Calculated properties

- GeO2 in P42/mnm, Cl migration by the interstitial mechanism, rutile, charge +1: HSE06 migration barrier (along [0 0 1]) 0.93 eV
- GaP, Znᵢ diffusion, net charge 0: r²SCAN migration barrier (in all three dimensions) 1.10 eV
- Ga₂O₃, interstitial vanadium diffusion, β-phase, triply positive, unpaired electrons: 2: RPA+ on HSE06's orbitals (remark: In r2SCAN a form with the displaced host atom further from the guest, or the host further rearranged, lies up to 0.2 eV below the lowest compact form; this method missed its lab check) migration barrier (along [0 0 1]) 0.73 eV
- ZnO, Zn vacancy (Va_Zn) diffusion, doubly negative: HSE06 (remark: not checked against measurements) migration barrier (one hop, over the shortest distance, 3.21 Å) 1.04 eV
- Nb₂Ru₅GaB₂ in P4/mbm, tetragonal, Ruᵢ diffusion, path: the easiest: r2SCAN on a learned potential's paths migration barrier 0.51 eV
- In₂O₃ in Ia-3, cubic, In-vacancy-assisted migration of In-site La, bixbyite, triply negative: r²SCAN migration barrier (in all three dimensions) 2.43 eV, top of the highest hop in which the guest moves 1.65 eV
- MoS₂, Agᵢ diffusion, bulk 2H, singly positive: CCSD(T) embedded in RPA+ (remark: The program warned of gap_may_close; this method missed its lab check) migration barrier (within the (0 0 1) plane) 0.50 eV
- HfSiO₄ in I4₁/amd, tetragonal, Nᵢ diffusion, zircon-type, triply positive: HSE06 migration barrier (in all three dimensions) 2.66 eV
- CdTe, Taᵢ diffusion, doubly positive, unpaired electrons: 3: r²SCAN (remark: The search reached its limit of time before it had tried every likely hop, so a lower path is likelier than usual; If the spin changes on the way, to 1 unpaired electrons, the barrier in r2SCAN could be as low as 0.87 eV) migration barrier (in all three dimensions) 0.98 eV
- Ge, Gaᵢ diffusion, singly positive: r²SCAN migration barrier (in all three dimensions) 1.13 eV
- SiC in F-43m, B migration by the vacancy mechanism, 3C, on C's site, paired with a vacancy of C, charge +1: HSE06 migration barrier (in all three dimensions) 5.59 eV, top of the highest hop in which the guest moves 3.99 eV
- WSe₂ in P6₃/mmc, hexagonal, Tiᵢ diffusion, bulk 2H, doubly positive, unpaired electrons: 2: HSE06 (remark: r2SCAN's barrier changed by -0.13 eV from the smaller supercell to the larger, so it may not be converged in the cell's size) migration barrier (within the (0 0 1) plane) 0.99 eV
- ZnSe, Laᵢ diffusion, triply positive: r²SCAN migration barrier (in all three dimensions) 0.56 eV
- HfO2 in Pca21, S migration by the interstitial mechanism, polar orthorhombic, charge +2: HSE06 migration barrier (along [0 0 1]) 1.25 eV
- Al₂O₃, Pᵢ diffusion, corundum, net charge +5: RPA+ on r2SCAN's orbitals (remark: r2SCAN's barrier changed by +0.91 eV from the smaller supercell to the larger, so it may not be converged in the cell's size; this method missed its lab check) migration barrier (in all three dimensions) 3.84 eV
- SnO in P4/nmm, Ta migration by the interstitial mechanism, tetragonal, charge +3: r²SCAN (remark: r2SCAN's barrier changed by +0.70 eV from the smaller supercell to the larger, so it may not be converged in the cell's size) migration barrier (within the (0 0 1) plane) 1.97 eV